DFT results

reaction Rh(Me-amd)(CO)2(g) + 2 SiH2I2(g) → RhSi(s) + SiI4(g) + CH3CHNCH3(g) + HCN(g) + 2 CO(g) + 5/2 H2(g), Me-amd: N,N'-dimethylacetamidinate
functional: rev-vdW-DF2
remark: this method missed its lab check, putting depositions too far uphill
ΔE_elec of reaction: 1.22 eV
Gibbs free energy change at 200 °C for gaseous reactants and products each at 1 bar: -1.85 eV
Gibbs free energy change at 300 °C for gaseous reactants and products each at 1 bar: -2.40 eV
Gibbs free energy change at 400 °C for gaseous reactants and products each at 1 bar: -2.95 eV

C-type Y₂O₃, silicon–oxygen defect pair (Si_Y–Oᵢ), net charge -1, at the Y lattice position having 6 O atoms 2.25 to 2.33 Å away
functional: r²SCAN
remark: such values missed their lab check
initial-state ΔEB(O 1s) w.r.t. perfect crystal (one atom at r = 3.5 Å from defect center, higher-valued of 2 site types at this r): -0.35 eV
initial-state chemical shift of the oxygen 1s binding energy for one atom 3.6 Å from the centre of the defect, referenced to the perfect lattice: -0.45 eV
initial-state chemical shift of the oxygen 1s binding energy for one atom 3.7 Å from the centre of the defect, referenced to the perfect lattice: -0.41 eV
initial-state chemical shift of the oxygen 1s binding energy for one atom 3.8 Å from the centre of the defect, referenced to the perfect lattice: -1.01 eV

ScCl3 adsorbed on Al/Sc-terminated Al3Sc(111)
functional: rev-vdW-DF2
minimum adsorbate–surface Sc–Al distance: 2.86 Å
minimum adsorbate–surface Cl–Sc distance: 2.60 Å
intramolecular Sc–Cl bond length of the adsorbed species: 2.49 Å

O₂* → 2 O* on O-precovered Ru(0001) (11.8 O/nm²), slab area 1.02 × 10⁻¹⁴ cm² per cell
functional: r2SCAN+rVV10//rev-vdW-DF2
remark: the same calculation in rev-vdW-DF2 missed its lab check on clean surfaces' barriers; any barrier to entering the layer is left out
apparent activation barrier, referenced to the gas-phase reactant: -0.84 eV

MoSi₂ (C11b structure) with Si replaced by Cl at the (112)[11̄0] STGB, 4.89 at/nm² of solute
functional: r²SCAN
nearest-neighbor Cl-Si distance (shortest): 2.20 Å
nearest-neighbor Cl-Mo distance (shortest): 2.46 Å
Cl solute Bader net charge: -0.89 e
change in grain boundary normal expansion with respect to the clean boundary: 0.08 Å

gas-phase reaction LaCl3(NCMe) → LaCl3 + MeCN, NCMe: acetonitrile
functional: a collision-limit estimate on PBE0-D3(BJ)
remark: not checked against measurements
common logarithm of an upper bound on the high-pressure-limit rate constant in s⁻¹ at 200 °C: 5.1
common logarithm of an upper bound on the high-pressure-limit rate constant in s⁻¹ at 300 °C: 7.2
common logarithm of an upper bound on the high-pressure-limit rate constant in s⁻¹ at 400 °C: 8.6

gaseous SeI, name: selenium monoiodide
functional: binary-encounter-Bethe (BEB) theory on Hartree-Fock orbitals with an ωB97M-V threshold
remark: not checked against measurements
maximum total EI cross section: 9.38 Å²
incident electron energy at maximum ionization cross section: 54 eV

Cu(111) with a terrace Br coverage of 1.1 nm⁻², etch step *Cu + *Br → CuBr(g) (the Cu is an adatom, and takes Br from the terrace), periodic surface cell, 0.88 nm² in area
functional: r2SCAN+rVV10
zero-point-energy contribution to the activation barrier: -0.01 eV
ZPE correction to ΔEr to the separated products: -0.02 eV

W (Im-3m)
functional: r2SCAN + Boltzmann transport with electron-phonon scattering
ρph(295 K): 4.93 μΩ cm
electron mean free path λ at 295 K, from the ρλ product and the phonon-limited resistivity: 18.0 nm

bare Mo(110) slab, reaction Ru(C6H6)(chd) → Ru(C6H6)* + chd* (Ru(C6H6)(chd) = (benzene)(1,3-cyclohexadiene)ruthenium), lateral cell area 1.12 nm², under 10 Pa of gas
functional: transition-state theory on optB88-vdW//r2SCAN+rVV10
remark: r2SCAN+rVV10 missed its lab check on sticking probabilities; crowded by its periodic images; from a constrained structure, not a true saddle; the adsorbed molecule has a nearly broken bond; the product can fall back, so it assumes a further step that takes 1 s; with estimated vibrations
common logarithm of the net per-site reaction rate in s⁻¹ at 150 °C, competition from other reactions ignored: 0.6
common logarithm of the net per-site reaction rate in s⁻¹ at 250 °C, competition from other reactions ignored: 0.8
common logarithm of the net per-site reaction rate in s⁻¹ at 350 °C, competition from other reactions ignored: 0.9
common logarithm of the net per-site reaction rate in s⁻¹ at 450 °C, competition from other reactions ignored: 1.0

otherwise clean, 2×1-reconstructed (001) face of silicon with rebonded steps of type SB, reaction Br* + H* → HBr(g) (recombinative desorption) at two neighbouring rebonded atoms at a step's foot (Ge-Br and Ge-H), slab model with a 4.73 nm² lateral cell
functional: HSE06-D3(BJ)//r2SCAN+rVV10
remark: not checked against measurements; a structure isn't fully relaxed; the steps were kept buckled, though a level form with spins is lower in some methods
reaction energy with products at infinite separation: 2.31 eV

a 2-atom Al cluster on bare Si(100), with buckled dimers (p(2×2)), lowest form found, unreacted with the surface
functional: HSE06+D3(BJ)//r2SCAN+rVV10
remark: the same calculation in r2SCAN+rVV10 missed its lab check; the program warned about an electronic state
energy gain per atom on clustering of isolated adatoms (positive if clustering is favourable): 0.67 eV
single-atom removal energy, referenced to an isolated adatom on the surface: 1.34 eV
energy released per atom on forming the adsorbed cluster from free gas-phase atoms (positive if exothermic): 3.81 eV

gaseous GaHBr2, name: dibromohydridogallium
functional: ωB97M-V//ωB97X-D3(BJ)
vertical ionisation energy (VIE): 10.68 eV

bare AlN(10-10), O atom (bonded to C, and to Al of the surface) of intact adsorbed acetylacetone (enol), coverage 1.08 per nm²
functional: r2SCAN on r2SCAN+rVV10 geometries
remark: at best metastable, as a reacted form is lower
Bader effective charge of oxygen in the ground state: -1.38 e
net Bader charge of the core-ionized oxygen atom, core-hole charge included: -0.79 e
Bader electrons gained by the adsorbate upon core-hole creation (overestimates the charge transfer): 0.17

YHg₃ (No. 194), DFT-r2SCAN optimised crystal structure
functional: HSE
ρ₀λ product along a (constant mean free path approximation): 13.9 ×10⁻¹⁶ Ω m²
product of bulk resistivity and electron mean free path for current along c, with constant mean free path: 14.5 ×10⁻¹⁶ Ω m²
ratio λ/⟨σ⟩ of mean free path to direction-averaged conductivity (constant λ): 14.1 ×10⁻¹⁶ Ω m²

HfO₂ (No. 29), interstitial tungsten atom (Wᵢ), chemical potentials referenced to the elemental phases
functional: HSE
remark: a lower state may be missing; an unsure finite-size correction; a hybrid suits this metal reservoir poorly; not checked against measurements
charge-state +6 formation energy (EF at the VB maximum): -8.77 eV

gas-phase reaction Mo(iPrCp)2H2 → Mo(iPrCp)2H + H
functional: a collision-limit estimate on ωB97M-V//PBE0-D3(BJ)
remark: not checked against measurements
common logarithm of an upper bound on the high-pressure-limit rate constant in s⁻¹ at 200 °C: -13.4
common logarithm of an upper bound on the high-pressure-limit rate constant in s⁻¹ at 300 °C: -8.1
common logarithm of an upper bound on the high-pressure-limit rate constant in s⁻¹ at 400 °C: -4.4

CH₃* dissociation to CH₂* + H* on the NiAl(110) surface exposing both Al and Ni
functional: harmonic transition-state theory on RPBE//rev-vdW-DF2
200 °C forward rate constant, log10(k/s⁻¹): 4.2
300 °C forward rate constant, log10(k/s⁻¹): 5.8
400 °C forward rate constant, log10(k/s⁻¹): 6.9
log10(k_rev/s⁻¹) at 300 °C, per site at unit coverages: 9.3

reaction Ti(CH3)2(Cp)* → Ti(CH3)2* + (Cp)* on Si-terminated C54-TiSi2(111)
functional: harmonic transition-state theory on rev-vdW-DF2
remark: this method missed its lab check on barriers; the surface itself rearranges; the path may rise further; only an estimate, as no saddle converged
log10(k_rev/s⁻¹) at 300 °C, per site at unit coverages: 6.3

GaAl₇N₈ (No. 8), gallium-site hafnium (Hf_Ga), ordered alloy
functional: r²SCAN
net atomic charge of Hf from Bader analysis, defect charge state +1: 2.34 e

PdHg (No. 198), DFT-r2SCAN optimised crystal structure
functional: r2SCAN + Boltzmann transport with a constant mean free path
remark: not checked against measurements
relative resistivity change in a transverse magnetic field (orbital effect, averaged over three axes, B times mean free path of 100 T nm): 2.5 %
relative resistivity change in a transverse magnetic field (orbital effect, averaged over three axes, B times mean free path of 1000 T nm): 62 %
longitudinal orbital MR (three-axis average, field × mean free path = 100 T nm): 1.8 %
longitudinal orbital MR (three-axis average, field × mean free path = 1000 T nm): 39 %

monoclinic Ga₂O₃ (β phase, C2/m) with a substitutional Hf density of 9.5×10²⁰/cm³ (2.5% of the Ga lattice sites), ordered array of neutral impurities, 6 nearest-neighbor O, pure host's r2SCAN lattice, spin-orbit coupling neglected
functional: LAK on r2SCAN geometries
remark: not checked against measurements
Ω_cell × rms electron–dopant matrix element Mkk′ for k and k′ 0.67 Å⁻¹ apart at 1.19 eV from the band edge: 15 eV Å³

H₂O(a) + O(a) → 2 OH(a) step on the CoSi(100) slab with both Co and Si in the terminating layer
functional: RPBE//rev-vdW-DF2
remark: not checked against measurements
reaction energy E_rxn, non-interacting separate adsorbates: -0.73 eV

bixbyite In₂O₃, interstitial tungsten atom (Wᵢ)
functional: G0W0 from r2SCAN + r2SCAN relaxation energies
remark: a lower state may be missing; spin-orbit coupling matters here, and is left out; less sure for a partly filled d or f shell; an unsure finite-size correction; the host's gap may be too narrow; not converged with the cell's size; not checked against measurements
trap level Et − Ev (5+/4+): 1.91 eV

gas-phase DI channel e⁻ + OsS₃ → 2e⁻ + OsS₂⁺ + S
functional: PBE0-D3(BJ)//ωB97X-D3(BJ)
remark: not checked against measurements
thermochemical threshold Eth(0 K): 13.52 eV

gas-phase ion-pair formation e⁻ + OEt → C2H5⁺ + O⁻ + e⁻, parent molecule: ethoxyl radical
functional: r2SCAN-D4//ωB97X-D3(BJ)
remark: not checked against measurements; a structure keeps a stray imaginary mode
thermochemical threshold Eth(0 K): 10.78 eV

anatase polymorph of TiO₂ with substitution of 1 Ti by P and 1 O by N in every 8 formula units, most stable of the configurations tested, unstressed P1 structure, axes as in ideal anatase with a ≤ b, single-domain constant-strain values at 0 K
functional: LDA
remark: the same calculation in r2SCAN+rVV10 missed its lab check; the cell is polar, so this may be a frozen ferroelectric's response
avg. static dielectric constant κ: 37.5
a-axis static dielectric constant: 41.0
b-axis static dielectric constant: 50.6
static dielectric tensor component εcc: 20.9

dissociation of OsBr₂ into OsBr and Br in the gas phase
functional: r2SCAN-D4//ωB97X-D3(BJ)
remark: not checked against measurements; includes a large, rough spin-orbit shift
bond dissociation energy at 0 K: 3.43 eV

the reaction Rh(CH2CHCH2)2* → Rh(CH2CHCH2)(CH2CHCH)* + H* on Rh(211)
functional: harmonic transition-state theory on optB88-vdW//rev-vdW-DF2
remark: the same calculation in rev-vdW-DF2 missed its lab check on barriers
200 °C forward rate constant, log10(k/s⁻¹): 8.3
300 °C forward rate constant, log10(k/s⁻¹): 9.2
400 °C forward rate constant, log10(k/s⁻¹): 9.8
log10(k_rev/s⁻¹) at 300 °C, per site at unit coverages: 6.5

gaseous NiCl2(NH3), name: amminedichloronickel
functional: ωB97M-V//ωB97X-D3(BJ)
remark: a ground state's spin is unsure; spin-contaminated
ΔE_relax (cation, neutral geometry → cation geometry): -0.37 eV

amorphous phase of In-Ga-Zn-O with 3:1:1 cation stoichiometry, H atom (of a hydroxyl; nearest O at 0.972 and 2.05 Å; its O has In at 2.20 Å (which has 5 O), In at 2.26 Å (5 O), In at 2.36 Å (4 O)) at an O vacancy holding two H (charge +2; as one H on metal and a hydroxyl; the missing O was bonded to 2 In and 2 Zn; nearest metals In at 2.0 Å, Zn at 2.2 Å, In at 2.4 Å, Zn at 2.7 Å and Zn at 3.1 Å)
functional: r²SCAN
remark: such values missed their lab check, which had only other elements; a learned potential made the glass
NQCC C_Q for ²H: 0.276 MHz
quadrupole asymmetry parameter η: 0.03

α-quartz SiO2 (P3221), N on O's site next to interstitial H, charge -1, spin 1/2, about C1 symmetry, nucleus: O with 2 Si at 1.60 to 1.69 Å, 2.87 Å from the atom with the most spin
functional: r2SCAN on HSE06 geometries
remark: this charge is never the stable one; in a test radical the isotropic part was over 25% off the all-electron value
a_iso(¹⁷O): -119 MHz
oxygen-17 anisotropic hyperfine constant b, defined by A∥ = a + 2b: -12.6 MHz